Simulation summary

| crystal | space group | theory | result |
|---|---|---|---|
| Ca3NpN4 | #139 | r2SCAN | sizes of spin moments (with spin-orbit coupling, Np) 0.98 μB |
| AcFe3(BO3)4 | R32 | r2SCAN+U | sizes of spin moments (with spin-orbit coupling, Fe) 4.01 μB |
| TlBiMn2Cl8 | #2 | r2SCAN+U+rVV10 | sizes of spin moments (with spin-orbit coupling, Mn) 4.40 μB |
| Tl4La3CeS8 | R-3m | r2SCAN+rVV10 | sizes of spin moments (with spin-orbit coupling, Ce) 0.98 μB; net spin moment (with spin-orbit coupling) 0.99 μB per formula unit |
| Li2YbVF8 | #82 | r2SCAN+U | sizes of spin moments (with spin-orbit coupling, Yb) 0.84 μB; sizes of spin moments (with spin-orbit coupling, V) 1.61 μB; net spin moment (with spin-orbit coupling) 1.12 μB per formula unit |
| Cs4AmO5 | #79 | r2SCAN | sizes of spin moments (with spin-orbit coupling, Am) 2.76 μB |
| Ag(IO3)2 | P21 | r2SCAN | sizes of spin moments (with spin-orbit coupling, Ag) 0.47 μB |
| Tl2PuO4 | #12 | r2SCAN | sizes of spin moments (with spin-orbit coupling, Pu) 1.58 μB |
| NaU2Se6 | Immm | r2SCAN+rVV10 | sizes of spin moments (with spin-orbit coupling, U) 1.82 μB |
| BaCoOsO6 | #149 | r2SCAN+U | sizes of spin moments (with spin-orbit coupling, Os) 0.39 μB |
| RbNaPu2I8 | P2/m | r2SCAN+U | sizes of spin moments (with spin-orbit coupling, Pu) 4.75 μB; net spin moment (with spin-orbit coupling) 9.72 μB per formula unit |
| V2IrAl | #216 | r2SCAN | sizes of spin moments (with spin-orbit coupling, Ir) 0.22 μB; net spin moment (with spin-orbit coupling) 1.97 μB per formula unit |
| VWPd6 | #187 | r2SCAN | sizes of spin moments (with spin-orbit coupling, V) 1.81 μB; sizes of spin moments (with spin-orbit coupling, W) 0.28 μB; net spin moment (with spin-orbit coupling) 1.42 μB per formula unit |
| HgV4Te8 | #216 | r2SCAN+rVV10 | sizes of spin moments (with spin-orbit coupling, V) 1.81 μB; sizes of spin moments (with spin-orbit coupling, Te) 0.15 μB; net spin moment (with spin-orbit coupling) 6.36 μB per formula unit |
| NbFeRuPt | #47 | r2SCAN | sizes of spin moments (with spin-orbit coupling, Nb) 0.37 μB; sizes of spin moments (with spin-orbit coupling, Fe) 2.90 μB; sizes of spin moments (with spin-orbit coupling, Ru) 0.34 μB; net spin moment (with spin-orbit coupling) 2.69 μB per formula unit |
| LiAc2RuO6 | #12 | r2SCAN | sizes of spin moments (with spin-orbit coupling, Ru) 1.54 μB |